| formula | space group | system | functional | remark | result |
|---|---|---|---|---|---|
| hexagonal Pd6Ag2Ge | P-62m, #189 | neutral germanium antisite on the silver site (GeAg), 27-site supercell, all Δμ = 0 relative to the elemental phases | OFR2 | doubtful: it includes the strain energy of another functional's geometry | formation energy -1.2 eV |
| AuIn3 | Pmmn | (100) surface, 10.4 Å film | DFT-PBEsol | - | surface energy 0.7 J/m² |
| rhombohedral sodium lanthanum titanate (NaLaTi2O6) | R3, #146 | neutral titanium vacancy (VTi) (site 1 of 2), 40-site supercell, all Δμ = 0 relative to the elemental phases | DFT-PBEsol | - | formation energy 15.1 eV |
| Cs3NaTe4 | Immm | - | DFT-PBEsol | doubtful: the gap is so narrow that the bands may be crossed or inverted | computed smallest direct gap 0.658 eV |
| monoclinic PtNiGa | C2/m, #12 | - | MACE-MPA-0 (machine-learned potential) | - | lowest optical phonon at the zone centre (negative if imaginary) 73.56 cm⁻¹ |
| Cs2CaICl3 | Immm | - | hybrid DFT (HSE06) | - | volume 42 Å³ per atom |
| trigonal Co2AlSi2 | P-3m1, #164 | indium substituting for aluminum (InAl), 1 in every 9 substituted | GAM | - | density of states within about 0.4 eV of the Fermi level 0.351 states/eV per atom |
| tetragonal BaNbAs | P4/nmm, #129 | neutral interstitial oxygen atom (O_i), 24-atom host supercell | r2SCAN+D3(BJ) | - | density of states within about 0.4 eV of the Fermi level 0.389 states/eV per atom |